{"formula": "a free-standing (100) film of 6 cation layers cut from monoclinic (P21/c) ZrO2", "case": "in-plane lattice relaxed, with areas as cut, bare", "xc": "r2SCAN+rVV10", "remark": "not checked against measurements", "lower principal in-plane strain from the bulk's lattice (positive if tensile) [%]": -0.54, "higher principal in-plane strain from the bulk's lattice (positive if tensile) [%]": 0.57, "energy gained by relaxing the in-plane lattice [meV per cation]": 1.1}
{"formula": "the fcc Ir(111) / 2 atomic planes of bcc Ta(110) / fcc Ir(111) junction", "case": "listed from the bottom up, matched at 6:5:6 surface cells, strained by up to 0.9%, each crystal's close-packed rows turned from the last one's by 19° then 19°, the two leads twinned", "xc": "r²SCAN", "remark": "an idealized interface", "layer spacing where the tantalum meets the upper iridium [angstrom]": 2.30, "shortest tantalum–iridium distance between the tantalum and the iridium on top of it [angstrom]": 2.51}
{"formula": "single Li atom adsorbed on a suspended 2H-MoSe2 monolayer", "xc": "r2SCAN+rVV10", "remark": "depends on the cell's size; not checked against measurements", "binding energy of the free neutral atom to the sheet (positive if bound) [eV]": 1.68}
{"formula": "bare Ru(0001) slab", "case": "O atom (bonded to 3 Ru of the surface; one of 2 alike) of reacted O2 (split into 2 × O (on Ru)), surface coverage 0.99 nm⁻²", "xc": "RPBE ΔSCF on r2SCAN+rVV10 geometries", "remark": "not checked against measurements; other products may be lower", "O 1s binding energy shift relative to O bonded to 2 H in gas-phase H2O, with the work function of the adsorbate-free surface added [eV]": -4.76}
{"formula": "splitting of a free BCl2Br molecule into neutral BCl2 and Br fragments", "xc": "PBE0-D3(BJ)//ωB97X-D3(BJ)", "remark": "not checked against measurements", "bond strength (BDE, 0 K) [eV]": 4.23}
{"formula": "In3Pd5", "sg": "Pbam", "case": "DFT-r2SCAN optimised structure, c_0 < a_0 < b_0", "xc": "r2SCAN+SOC", "ballistic-limit conductance per cross-sectional area, current crossing the (001) plane [×10¹⁵ S/m²]": 0.498, "ballistic-limit conductance per cross-sectional area, current crossing the (100) plane [×10¹⁵ S/m²]": 0.455, "ballistic-limit conductance per cross-sectional area, current crossing the (010) plane [×10¹⁵ S/m²]": 0.450, "ballistic-limit conductance per cross-sectional area, current crossing the (110) plane [×10¹⁵ S/m²]": 0.441, "ballistic-limit conductance per cross-sectional area, current crossing the (101) plane [×10¹⁵ S/m²]": 0.480, "ballistic-limit conductance per cross-sectional area, current crossing the (011) plane [×10¹⁵ S/m²]": 0.497}
{"formula": "aluminum interstitial in amorphous WSi2", "case": "largest-void insertion with ionic relaxation, mean of the per-site values", "xc": "PBEsol on r2SCAN geometries", "remark": "not checked against measurements; a learned potential made the glass", "insertion energy relative to bulk Al [eV]": -0.25}
{"formula": "gaseous AsH(vinyl)⁺", "case": "singlet, cation of: hydrido(vinyl)arsenic", "xc": "ωB97X-D3(BJ)", "zero-point energy [eV]": 1.364, "lowest harmonic vibrational wavenumber [cm-1]": 213, "highest vibrational frequency in the harmonic approximation [cm-1]": 3250}
{"formula": "layer of atomic H on the Si-terminated IrSi(011) surface", "case": "axes b < a < c, 10.2 H atoms/nm²", "xc": "RPBE on rescaled rev-vdW-DF2 geometries", "remark": "the same calculation in rev-vdW-DF2 missed its lab check on pure metals", "mean adsorption energy per H atom (H taken from gaseous ½ H2, negative if exothermic) [eV]": -0.40}
{"formula": "Ge", "sg": "Fd-3m", "case": "under uniaxial tension along [211], all other stress components relaxed", "xc": "PBEsol", "remark": "not checked against measurements", "engineering tensile strain at peak stress [%]": 20}
{"formula": "TiC", "sg": "Fm-3m", "case": "Ag migration by the vacancy mechanism, on Ti's site, paired with a vacancy of Ti", "xc": "r²SCAN", "remark": "not checked against measurements", "solute–vacancy binding energy (positive = attractive) [eV]": 2.39}
{"formula": "Si2N2O", "sg": "Cmc2_1", "case": "oxygen-on-nitrogen antisite defect adjacent to a missing silicon atom, charge state -3", "xc": "r²SCAN", "Bader charge of one Si atom 0.8 Å from the defect center [e]": 3.19, "Bader charge of one O atom 0.9 Å from the defect center [e]": -1.63, "Bader charge of one O atom 2.0 Å from the defect center [e]": -1.62, "Bader charge of one N atom 2.1 Å from the defect center [e]": -2.30, "Bader charge of one O atom 2.2 Å from the defect center [e]": -1.63, "Bader charge of one Si atom 2.5 Å from the defect center [e]": 3.17}
{"formula": "adsorbed cyclo-CH2CH2CH2CH2CHCH on the (111) surface of copper", "xc": "RPBE//rev-vdW-DF2", "remark": "the same calculation in rev-vdW-DF2 missed its lab check", "adsorption energy E_ads (negative = bound) [eV]": 0.42, "ΔE_f [CH4(g)/H2(g) reference] [eV]": 6.44}
{"formula": "Mo(110) (clean surface)", "case": "reaction MoOCl4 → MoOCl3* + Cl* at a full inhibitor layer of butanethiol (bound by BuSH → C4H9S* + ½ H2; 5.9 per nm²), less one molecule per cell,, 1.54 nm² surface unit cell", "xc": "r2SCAN+rVV10", "remark": "not checked against measurements; the inhibitors move aside, over an unknown barrier", "final-state energy with products adsorbed, relative to reactants at infinite separation [eV]": -4.94}
{"formula": "aqueous-phase ligand exchange [Zn(H2O)6]²⁺ + C2H3N4⁻ → [Zn(C2H3N4)(H2O)5]⁺ + H2O", "case": "ligand, in any protonation state: 3-amino-1,2,4-triazole", "xc": "PBE0-D3(BJ)/SMD//B3LYP-D4 with no outer waters", "remark": "the same calculation in ωB97M-V/SMD missed its lab check; the method's mean absolute error on like measurements is 8.8 log units", "log K for binding at 25 °C": 10.1}
{"formula": "electron-impact ion-pair formation from gas-phase SiCl(OH)2 giving Si(OH)2⁺ and Cl⁻", "xc": "B2GP-PLYP-D3(BJ)//ωB97X-D3(BJ)", "remark": "not checked against measurements", "thermochemical threshold at 0 K [eV]": 8.19}